Computed values

- FeCo3 (Pm-3m): phonons alone in PBEsol, with the spins held in order, at 300 K phonon contribution to the electrical resistivity at 300 K 2.55 μΩ·cm, phonon-limited electron mean free path at 300 K 56.4 nm
- Heusler Co2FeSi: phonons alone in PBEsol, with the spins held in order, at 300 K phonon contribution to the electrical resistivity at 300 K 7.02 μΩ·cm, phonon-limited electron mean free path at 300 K 17.1 nm